BaAuPb3 [I4mm]
functional: r²SCAN
density: 9.952 g/cm³
mean distance to the nearest neighbour: 3.049 Å
lattice constant a: 5.239 Å
lattice constant c: 11.62 Å
mean distance from the Pb site to its first shell of neighbours: 3.057 Å

MgP2 [I4122]
functional: r²SCAN
density: 2.225 g/cm³
mean distance to the nearest neighbour: 2.336 Å
lattice constant a: 7.669 Å
lattice constant c: 4.377 Å
mean distance from the P site to its 4 nearest neighbours: 2.398 Å

hexagonal Sn3C [No. 186]
functional: r²SCAN
density: 6.369 g/cm³
mean distance to the nearest neighbour: 2.357 Å
lattice constant a: 3.449 Å
lattice constant c: 18.64 Å
mean distance from the Sn site to its first shell of neighbours: 2.741 Å

tetragonal Ag2Co5 [No. 139]
functional: GGA-PBEsol
density: 9.865 g/cm³
mean distance to the nearest neighbour: 2.464 Å
lattice constant a: 2.634 Å
lattice constant c: 24.77 Å
mean distance from the Co site to its first shell of neighbours: 2.562 Å

zinc-blende GaN [F-43m], +2.4% biaxial strain in the (110) plane
functional: r²SCAN
density: 5.898 g/cm³
mean distance to the nearest neighbour: 1.960 Å
shortest distance from N to its first shell of neighbours: 1.960 Å
longest distance from N to its first shell of neighbours: 1.983 Å
strain normal to the (110) plane: -1.183 %
measured: unstrained GaN (zincblende, F-43m): density = 6.095 g/cm³

tetragonal VRuTaO6 [No. 102]
functional: r²SCAN
remark: doubtful
density: 7.383 g/cm³
mean distance to the nearest neighbour: 1.931 Å
lattice constant a: 4.698 Å
lattice constant c: 8.743 Å
mean distance from the Ru site to its 6 nearest neighbours: 2.031 Å

monoclinic Ca6STeSe4 [No. 12]
functional: r²SCAN
density: 3.719 g/cm³
mean distance to the nearest neighbour: 2.921 Å
lattice constant a: 7.318 Å
lattice constant b: 12.67 Å
lattice constant c: 7.307 Å
β of the conventional cell: 109.3 °

monoclinic Li2Ga2S3Se [No. 5]
functional: r²SCAN
density: 3.282 g/cm³
lattice constant a: 11.80 Å
β of the conventional cell: 118.1 °